1. Ga4N3As in Pmm2, No. 25: PET-OMat-S (machine-learned potential) formation energy per atom -0.3 eV/atom
2. Nb4Rh in I4/m, No. 87: HSE06 formation energy per atom -0.3 eV/atom
3. AuMg5 in P-62m, No. 189: MS-B86bl formation energy per atom -0.2 eV/atom
4. NbCr3 in Immm: PBEsol formation energy per atom 0.1 eV/atom
5. SrMgZn2Si2 in P-3m1: optB86b-vdW formation energy per atom -0.3 eV/atom
6. AgIn2AlF6 in Fm-3m, No. 225: rMS-RPBEl formation energy per atom -2.1 eV/atom
7. K3RbSr4Bi4 in I4mm, No. 107: MACE-MPA-0 (machine-learned potential) formation energy per atom -0.7 eV/atom
8. Ag5Pd in P-62m, No. 189: r2SCAN+rVV10 formation energy per atom 0.0 eV/atom
9. Sc4S3 in R-3m, No. 166: rVV10 formation energy per atom -1.7 eV/atom
10. In3AlP3As in Amm2: PBEsol formation energy per atom -0.3 eV/atom
11. Ta4SiC2As in P-6m2, No. 187: r2SCAN formation energy per atom -0.6 eV/atom
12. YPdZnSi2 in I-4m2, No. 119: LDA formation energy per atom -0.8 eV/atom